Computed values

GeBiSbSe4 in Pm (Pm order with 56% unlike pairs) was studied in rev-vdW-DF2, where its E_f equals -0.29 eV atom⁻¹.
Within SevenNet-l3i5 (machine-learned potential), Pb2HfSnO6 in P4/mmm is found to have an E_f of -1.96 eV atom⁻¹.
Within SevenNet-0 (machine-learned potential), MnFeCo20Ni2 in Amm2 is found to have an E_f of 0.01 eV atom⁻¹.
SnNi2Sb in P-6m2 was studied in r²SCAN, where its E_f equals -0.27 eV atom⁻¹.
ordered LuSe0.25S0.75 in Cmmm was studied in optPBE-vdW (remark: doubtful: it includes the strain energy of another functional's geometry), where its E_f equals -1.86 eV atom⁻¹.
Within r²SCAN, HgCu5 in Amm2 is found to have an E_f of 0.13 eV atom⁻¹.
Within LDA, K4Cd4As2BiSb in I4mm (remark: doubtful: it includes the strain energy of another functional's geometry) is found to have an E_f of -0.39 eV atom⁻¹.
Within r²SCAN, Zr7HfC4P in R3m is found to have an E_f of -0.94 eV atom⁻¹.
Sn2CdSe3 in Immm was studied in PBEsol, where its E_f equals -0.44 eV atom⁻¹.
Ti3MoC4 in R-3m was studied in BEEF-vdW, where its E_f equals -0.68 eV atom⁻¹.
TiRbSe2 in C2/c was studied in LAK (remark: doubtful: it includes the strain energy of another functional's geometry), where its E_f equals -1.41 eV atom⁻¹.
SnPb2STeSe in Cmcm was studied in PET-OMat-S (machine-learned potential), where its E_f equals -0.42 eV atom⁻¹.
CuBaO6I in P-31m was studied in SevenNet-l3i5 (machine-learned potential), where its E_f equals -0.71 eV atom⁻¹.
ZnBePbSe3 in P3m1 was studied in r²SCAN, where its E_f equals -0.63 eV atom⁻¹.
ordered AlTeCl0.5Br0.5 in Cm was studied in vdW-DF-cx (remark: doubtful: it includes the strain energy of another functional's geometry), where its E_f equals -0.92 eV atom⁻¹.
Within PET-OMat-S (machine-learned potential), Li2PtIn in F-43m is found to have an E_f of -0.59 eV atom⁻¹.